DFT results

DFT (r2SCAN) predicts that Mn as a dilute alloying solute in CoRu3 (P-6m2, No. 187) (remark: it replaces Co) has a solution energy at the solubility limit of -0.01 eV, a solute relaxation volume of 2.6 Å³ per solute atom and a magnetic moment m of the solute of -3.3 μB.
DFT (r2SCAN) gives BiSc2IrO8(100) (Cmmm, No. 65) (O-terminated, with O beneath) a surface energy σ of 1.3 J m⁻².
r2SCAN with HSE06 band edges predicts that Te_Sb in Y3Au3Sb4 (I-43d, No. 220) (growth conditions giving the lowest defect formation energy) (remark: further charges may be stable) has a defect formation energy with E_F halfway between the VBM and CBM of 0.60 eV.
r2SCAN+rVV10 with HSE06 band edges gives v_Te in Ag2CdSiTe2Se2 (C2, No. 5) a number of unpaired electrons in the +2 charge state of 0.00, a number of unpaired electrons in the 0 charge state of 0.00, a number of unpaired electrons in the -1 charge state of 1 and a number of unpaired electrons in the -2 charge state of 0.00.
DFT (r2SCAN) predicts that Ti4CN3(01-15) (R-3m, No. 166) (terminated by a half layer of Ti, with N, Ti and C beneath) has an electron work function of 2.9 eV.
r2SCAN+rVV10 with HSE06 band edges gives Nb on Mo's site in WMoTe2Se2 (P-6m2) a number of unpaired electrons in the 0 charge state of 1 and a number of unpaired electrons in the -1 charge state of 0.00.
r2SCAN+rVV10 gives LaY5Sb6(010) (C2/m, No. 12) (Y2Sb2-terminated, with LaYSb2 beneath) a surface energy σ of 1.3 J m⁻².
r2SCAN+rVV10 gives the (010) surface of Rb3Cu2Cl7 (Ccce) (ending in Cl over Rb) a sphere-integrated magnetisation of the outermost copper atoms of 0.50 μB.